First-principles data

ωB97M-V//ωB97X-D3(BJ) gives the gas-phase dissociative electron attachment e⁻ + TiCl3(NMe2) → TiCl2(NMe2)⁻ + Cl (remark: not checked against measurements) a 0 K thermochemical limit for the reaction of 2.68 eV.

r2SCAN+rVV10//rev-vdW-DF2 gives CCCCC* dissociation to CCC* + C2* on Al3Ti(110)-Al (remark: not checked against measurements) a reaction energy with each species adsorbed separately of -0.76 eV.

PBE0-D3(BJ)/SMD//B3LYP-D4 gives the water-induced splitting of the Si–N linkage of Si(NH2)3-N(SiH3)2 (a molecular model of silicon nitride) in aqueous media (3 further explicit waters, in pure water, associative path) (remark: this method missed its lab check; the change with temperature is unreliable; probably overstates the barrier, as another protonated group would leave first; ωB97M-V's Si-N barriers are far below those from measured etch rates) a log10 of the reaction rate per bond in 1/s from the Eyring equation for pure water at 80 °C of -1.0 and a log10 of the reaction rate per bond in 1/s from the Eyring equation for pure water at 160 °C of 0.8.

PBEsol + Boltzmann transport with a constant mean free path predicts that cubic LuCu5 (r2SCAN structure) (remark: the same calculation in r2SCAN missed its lab check) has an initial slope dρ_H/dB of the ordinary Hall resistivity at 295 K (negative if electron-like) of 0.994 ×10⁻¹⁰ m³/C.

PBE0-D3(BJ)//ωB97X-D3(BJ) predicts that gaseous InH2(NEt2) (name: (diethylamido)dihydridoindium) (remark: not checked against measurements) has a first vertical ionization energy of 7.59 eV, an adiabatic ionization energy of 6.99 eV, an EA_ad of 0.49 eV and a vertical detachment energy of the anion of 1.18 eV.

harmonic transition-state theory on rev-vdW-DF2 gives the reaction RuH* + H* → Ru* + H2* on Ru/Si-terminated CsCl-type RuSi(110) (remark: this method missed its lab check on barriers; a lower path, on which other bonds change too, may exist) a base-10 logarithm of the per-site forward rate constant in s⁻¹ at 200 °C and unit coverages of -2.4, a base-10 logarithm of the per-site forward rate constant in s⁻¹ at 300 °C and unit coverages of 0.2, a base-10 logarithm of the per-site forward rate constant in s⁻¹ at 400 °C and unit coverages of 2.0 and a lg(k_rev/s⁻¹) at 300 °C, site-normalised, unit coverages of 3.6.

BEEF-vdW on rescaled rev-vdW-DF2 geometries predicts that B substituting for one Ta atom at a depth of 4.0 Å in Al-terminated Al3Ta(110) (B relaxes off the site) (remark: the same calculation in rev-vdW-DF2 missed its lab check on pure metals) has an E_form(B_Ta) with respect to BH3(g) − 3/2 H2(g) and solid Ta of 2.39 eV.

r2SCAN with spin–orbit coupling + Boltzmann transport with a constant mean free path predicts that SrPdGe3 (I4mm) (r2SCAN structure) (remark: not checked against measurements) has an orbital contribution to the transverse MR ratio (3-axis avg., B·λ = 100 T·nm) of 1.5 %, an orbital contribution to the transverse MR ratio (3-axis avg., B·λ = 1000 T·nm) of 44 %, an ordinary (orbital) longitudinal magnetoresistance averaged over three axes at a field–mean-free-path product of 100 T nm of 0.69 % and an ordinary (orbital) longitudinal magnetoresistance averaged over three axes at a field–mean-free-path product of 1000 T nm of 14 %.

HSE06 hybrid DFT gives a Si atom (bonded to 1 H at 1.48 Å and 3 C at 1.86 to 1.88 Å; bonded to the added H; 0.9 Å into the 4H-SiC from the interface at the Si face (0001) of 4H-SiC) at interstitial H (charge 0; spin moment 1 μB; 0.6 Å into the amorphous SiO2 from the interface at the Si face (0001) of 4H-SiC) in a stack of SiO2 on the (0001) and (000-1) surfaces of 4H-SiC (remark: one small model of the interface) an IAO atomic charge of silicon in the electronic ground state of 0.92 e.

RPBE//PBE0-D3(BJ) predicts that the gas-phase reaction Ru(acac)3 → Ru(acac)2 + acac (acac: acetylacetonate) (remark: not checked against measurements) has a ΔH_rxn at 298 K of 248.3 kJ mol⁻¹.

DFT-LDA predicts that wurtzite GaN with 41.7% Sc on the cation sublattice ((0001) film at +1% biaxial strain, one quasi-random Ga28Sc20N48 cell, uniform polarization reversal through the layered hexagonal structure) (remark: the same calculation in r2SCAN+rVV10 missed its lab check; real films switch at far lower fields) has a forward-switching intrinsic Ec, from the steepest gradient of the energy–polarization path of 16.7 MV/cm and an Ec,int from the path's maximum slope, backward direction of 16.8 MV/cm.

HSE06 on r2SCAN geometries gives an O atom (neighbours Zn at 1.95 Å (which has 4 O), Zn at 2.06 Å (4 O), In at 2.14 Å (4 O), In at 2.24 Å (6 O); 2.94 Å from the defect) at an O vacancy (charge +1; the missing O was bonded to 2 In and 1 Ga; nearest metals Ga at 1.6 Å, In at 2.0 Å, Zn at 3.2 Å, Zn at 3.3 Å and In at 3.3 Å) in a-InGaZnO (In:Ga:Zn = 5:1:6) (remark: not checked against measurements; a learned potential made the glass; this form is never the stable one in HSE06) an A_iso(¹⁷O) of -22.4 MHz, a smallest-magnitude principal component of the oxygen-17 hyperfine interaction of -11.6 MHz, an intermediate-magnitude principal component of the oxygen-17 hyperfine interaction of -11.8 MHz and a largest-magnitude principal value of the ¹⁷O hyperfine tensor of -43.9 MHz.

HSE06-D3(BJ)//r2SCAN+rVV10 gives the reaction N-H* + Ru(EtCp)2 → N-Ru(EtCp)* + EtCpH (Ru(EtCp)2 = bis(ethylcyclopentadienyl)ruthenium) at a full inhibitor layer of butyltrihydroxysilane (bound by Si(nBu)(OH)3 + NH2* → SiC4H11O3* + NH3; 3.4 per nm²), less one molecule per cell, on amorphous Si3N4 with 4.3×10¹⁴ cm⁻² NH2 and 4.3×10¹⁴ cm⁻² NH (1.16 nm² cell) (remark: not checked against measurements; its edge-sharing tetrahedra may be unusually reactive; one patch of a glass that a learned potential made; the reference layer relaxed to a lower form; the slab has a lower form) a ΔEr for forming the adsorbed products from the non-interacting reactants of 1.86 eV.

r2SCAN meta-GGA gives interstitial O atom in the vicinity of the a-Al2O3/a-InGaZn4O7 interface (5.4 Å into the amorphous Al2O3 from interface 2, bonded to 1 O at charge +2, bonded to 4 Al at charge -2) (remark: one site in one model; the glass itself may hold the carrier; the defect moves or rebonds away from this site; not converged with the cell's size; its depth differs with its charge; the same calculation in HSE06 missed its lab check) a (0/-2) charge transition level above the VBM of amorphous InGaZn4O7 of 0.95 eV.

HISS + transition-state theory with a kT/h prefactor predicts that near-interface trivalent silicon (two Si back bonds, one O back bond), HfO2/SiO2 bilayer on Si(001) (0.5 Å into the Si from interface 4, the lower (001) face of Si against SiO2, total charge 0, reaction: Si-H + H2S → Si-SH + H2) (remark: one path at one site in one model; the products have a lower arrangement; not checked against measurements) has a zero-point-corrected log10 of the reverse reaction rate in s⁻¹ at 125 °C of -1.5 and a zero-point-corrected log10 of the reverse reaction rate in s⁻¹ at 400 °C of 4.6.

LAK ΔSCF on r2SCAN geometries predicts that an In atom (neighbours O at 2.04, 2.11, 2.18 and 2.28 Å; H at 1.84 Å; nearest metal Zn at 3.28 Å; 1.84 Å from the defect) at an O vacancy holding one H (charge +1; as H on metal; the missing O was bonded to 2 In, 1 Ga and 1 Zn; nearest metals In at 2.0 Å, In at 2.2 Å, Zn at 2.5 Å, Ga at 2.8 Å and Zn at 3.6 Å) in a-InGaZnO (In:Ga:Zn = 5:1:3) (remark: not checked against measurements; a learned potential made the glass; the structure isn't a minimum in HSE06; without the cell's charged background, about 0.2 eV higher per unit of positive charge) has an EB(In 3d) − ⟨EB(In 3d, defect-free film)⟩ of 0.04 eV.